DFT results

Q: What does a collision-limit estimate on PBE0-D3(BJ) give for the gas-phase reaction SiBr2 → SiBr + Br (remark: not checked against measurements)?
A: The log10 of an upper bound on the high-pressure rate constant in s⁻¹ at 200 °C is -23.7, the log10 of an upper bound on the high-pressure rate constant in s⁻¹ at 300 °C is -16.8 and the log10 of an upper bound on the high-pressure rate constant in s⁻¹ at 400 °C is -11.9.